[PBEsol+D3(BJ)] lithium azide (LiN3) (R-3m, #166): calculated band gap = 3.61 eV
[PET-OMat-S+D3(BJ) (machine-learned potential)] MgCd4S5 (magnesium cadmium sulfide) (I-4m2, #119): energy of formation = -0.85 eV per atom
[PET-OMAD-S (machine-learned potential)] CaC6 (calcium carbide) (P6_3/mmc, #194), neutral carbon-site vacancy (VC), Ca-rich case, periodic cell with 42 atoms: defect formation energy = 3.68 eV
[PBEsol] intermetallic La2CuAl3 (P6_3/mmc, #194), neutral copper-site vacancy (VCu), 36-atom simulation cell: density of states within about 0.4 eV of the Fermi level = 0.579 states/eV per atom
[HSE06] TaGe (F-43m): density of states within about 0.4 eV of the Fermi level = 0.542 states/eV per atom
[PBEsol] VRb2F2Cl4 (C2/m, #12), (110) face, slab thickness = 11.2 Å: surface energy = 0.07 J/m²
[HSEsol] MoWS3Se (C2/m, #12), 2D sheet, 2L: calculated smallest direct gap = 1.981 eV, hole mass (harmonic mean over directions) = 1.161 m_e
[HSE06] KNa2Sb (potassium sodium antimonide) (Fm-3m, #225), (110) face, slab thickness = 10.9 Å (remark: doubtful: it includes the strain energy of another functional's geometry): surface energy = 0.37 J/m²
[PBEsol] BiAuPtBaSb (P2_1/m, #11): energy of formation = -0.69 eV per atom
[HSE06] AuHf4C2S (P-6m2, #187), neutral sulfur-site vacancy (VS), pure-element reservoirs, 32-atom supercell (remark: doubtful: it includes the strain energy of another functional's geometry): defect formation energy = 4.11 eV
[PBEsol] InAg2BS4 (I-4, #82), (100) face, slab thickness = 11.1 Å: surface energy = 0.67 J/m²
[HSE06] L21 AlCu2Hf: density of states within about 0.4 eV of the Fermi level = 0.254 states/eV per atom
[PBEsol] SrB4O7 (Pmn21), Zn substituting for B (site 2 of 2), 1 in 16 (remark: doubtful: the cell isn't fully relaxed): net spin moment of the cell = 1 μB, largest spin moment on one atom = 0.187 μB
[PBEsol] yttrium selenide fluoride (YSeF) (P4/nmm, #129), neutral yttrium-site vacancy (VY), 24-atom simulation cell: calculated gap between filled and empty levels = 0.000 eV
[HSE06] NbHfCN (P3m1, #156), (11-20) face, slab thickness = 7.8 Å: work function = 4.01 eV
[HSE03] Ir3Pt (R-3m), (11-20) surface, 5.5 Å film: density of states within about 0.2 eV of the Fermi level = 1.173 states/eV per atom